TiIr4Zn2In (space group P4/mmm)
functional: r2SCAN meta-GGA
bulk modulus: 229 GPa

Sc4SbSe2S (space group P2/m)
functional: r2SCAN meta-GGA
bulk modulus: 84 GPa

YScMg14 (space group P4/mmm)
functional: r2SCAN meta-GGA
bulk modulus: 42 GPa

Nb2RhIrGe2 (space group Pm)
functional: r2SCAN meta-GGA
bulk modulus: 197 GPa